{"compound": "Ca₂Pd₂Zn", "space_group": "Immm", "method": "PET-OMAD-S (machine-learned potential)", "formation energy from the elements [eV atom⁻¹]": -0.67}
{"compound": "In5As3Sb2", "space_group": "I-4m2", "method": "PET-OMAD-S+D3(BJ) (machine-learned potential)", "formation energy from the elements [eV atom⁻¹]": -0.06}
{"compound": "W₂IrCu", "space_group": "I4/mmm", "method": "DFT (PBEsol)", "formation energy from the elements [eV atom⁻¹]": 0.13}
{"compound": "In2GaAlSb4", "space_group": "Amm2", "method": "DFT (r2SCAN)", "formation energy from the elements [eV atom⁻¹]": -0.23}
{"compound": "Ca₃CdO₄", "space_group": "Pm-3m", "method": "MACE-MPA-0 (machine-learned potential)", "formation energy from the elements [eV atom⁻¹]": -2.63}
{"compound": "CsBaCO₃F", "space_group": "P-6m2", "method": "DFT (LDA)", "remark": "doubtful: it includes the strain energy of another functional's geometry", "formation energy from the elements [eV atom⁻¹]": -2.64}
{"compound": "LiHf2N3", "space_group": "P-3m1", "method": "DFT (PBEsol)", "formation energy from the elements [eV atom⁻¹]": -1.68}
{"compound": "Ba₂CuZnAl₂", "space_group": "P-6m2", "method": "optB88-vdW", "formation energy from the elements [eV atom⁻¹]": -0.24}
{"compound": "InGa2Sb3", "space_group": "Imm2", "method": "DFT (PBEsol)", "formation energy from the elements [eV atom⁻¹]": -0.10}
{"compound": "CdMg3ZnS2Te3", "space_group": "Cm", "method": "DFT (r2SCAN)", "formation energy from the elements [eV atom⁻¹]": -0.99}
{"compound": "TiW₂MoSi₈", "space_group": "Cmmm", "method": "optB86b-vdW", "formation energy from the elements [eV atom⁻¹]": -0.39}
{"compound": "SrMg₅As₄", "space_group": "P-3m1", "method": "DFT (r2SCAN)", "formation energy from the elements [eV atom⁻¹]": -0.96}
{"compound": "PtAgCu₂", "space_group": "P4mm", "method": "DFT (PBEsol)", "formation energy from the elements [eV atom⁻¹]": -0.01}
{"compound": "ZrGeO₄", "space_group": "I4₁md", "method": "DFT (LDA)", "formation energy from the elements [eV atom⁻¹]": -2.85}
{"compound": "ScTaIr₂", "space_group": "Cmmm", "method": "r²SCAN+SOC", "remark": "doubtful: it includes the strain energy of another functional's geometry", "formation energy from the elements [eV atom⁻¹]": -0.80}
{"compound": "SnGe₃Se₄", "space_group": "Pm", "method": "rVV10", "formation energy from the elements [eV atom⁻¹]": -0.31}
{"compound": "Li₂BaSbP", "space_group": "I4mm", "method": "hybrid DFT (HSE06)", "remark": "doubtful: it includes the strain energy of another functional's geometry", "formation energy from the elements [eV atom⁻¹]": -0.89}
{"compound": "CsRb₃Co₂O₄", "space_group": "Amm2", "method": "BEEF-vdW", "remark": "doubtful: it includes the strain energy of another functional's geometry", "formation energy from the elements [eV atom⁻¹]": -1.17}
{"compound": "W₂CrMo₃", "space_group": "Amm2", "method": "hybrid DFT (HSE06)", "remark": "doubtful: the reference from which the result counts may be unsound", "formation energy from the elements [eV atom⁻¹]": 0.22}
{"compound": "CsZnGaF₆", "space_group": "P312", "method": "DFT (PBEsol)", "formation energy from the elements [eV atom⁻¹]": -2.63}
{"compound": "RhGe₂", "space_group": "Fm-3m", "method": "DFT (PBEsol)", "formation energy from the elements [eV atom⁻¹]": -0.35}
{"compound": "BiAsO4", "space_group": "I41/a", "method": "SCAN+rVV10", "formation energy from the elements [eV atom⁻¹]": -1.45, "lab value": "BiAsO4 (phase not stated): formation enthalpy -795.21 kJ/mol (298.15 K)"}
{"compound": "Sn2PbGe3Te6", "space_group": "P1", "method": "hybrid DFT (HSE06)", "formation energy from the elements [eV atom⁻¹]": -0.18}
{"compound": "Y₄NbV₃Si₄", "space_group": "I-42m", "method": "BEEF-vdW", "remark": "doubtful", "formation energy from the elements [eV atom⁻¹]": -0.58}
{"compound": "CaHfAu₂", "space_group": "P4/mmm", "method": "WC", "formation energy from the elements [eV atom⁻¹]": -0.63}
{"compound": "ZnAsP", "space_group": "I212121", "method": "AM05", "formation energy from the elements [eV atom⁻¹]": -0.10}
{"compound": "MgVRh₂", "space_group": "P4/mmm", "method": "TM", "formation energy from the elements [eV atom⁻¹]": -0.42}
{"compound": "KLaGeF6", "space_group": "P3", "method": "DFT (LDA)", "remark": "doubtful: it includes the strain energy of another functional's geometry", "formation energy from the elements [eV atom⁻¹]": -3.35}
{"compound": "In₅N₂PSb₂", "space_group": "Imm2", "method": "r²SCAN+SOC", "remark": "doubtful: it includes the strain energy of another functional's geometry", "formation energy from the elements [eV atom⁻¹]": 0.02}
{"compound": "Hg₃Se₂Te", "space_group": "Imm2", "method": "AM05", "formation energy from the elements [eV atom⁻¹]": -0.21}
{"compound": "V₂Si", "space_group": "I4/mcm", "method": "hybrid DFT (HSE06)", "formation energy from the elements [eV atom⁻¹]": -0.51}
{"compound": "Cd2Zn4Se4STe", "space_group": "P1", "method": "r²SCAN+D3(BJ)-ATM", "remark": "doubtful: it includes the strain energy of another functional's geometry", "formation energy from the elements [eV atom⁻¹]": -0.77}